Pb4Cd2O4BrCl3 (P1), -0.75% biaxial strain in the (010) plane by HSE06 -> theoretical smallest direct gap 3.485 eV, direction-averaged hole mass mh (harmonic mean) 1.189 m₀
C22H18N4O6S2 (P21/c), +1% uniaxial strain along [100] by CAM-B3LYP (remark: doubtful: the k-mesh, or the interpolation on it, may be too coarse) -> theoretical smallest direct gap 4.498 eV
SrCF (C2/m), -4.5% biaxial strain in the (001) plane by HSE06 -> theoretical smallest direct gap 5.359 eV, E(ε) − E(0) 24.85 meV per atom, avg. in-plane stress (+ = tension) -5.105 GPa
tetragonal CaTiO3 (I4/mcm) by evGW0@r2SCAN -> theoretical smallest direct gap 4.436 eV; vs expt.: CaTiO3 (orthorhombic perovskite, Pnma): smallest direct gap 3.5 eV (Gamma-Gamma, approximate)